Calculated properties

| formula | symmetry | theory | remark | result |
|---|---|---|---|---|
| AuAg3Ca2 | R-3m, rhombohedral | DFT-HSE06 | - | near-Fermi-level density of states (DOS, window half-width ≈ 0.2 eV) 0.468 states/eV per atom |
| Rh2MgCaN2 | P4/mmm, tetragonal | optB86b-vdW | doubtful: the cell and its end members may not have kept one structure | mixing energy relative to CaRhN and MgRhN in the P4/mmm structure 85.89 meV/atom |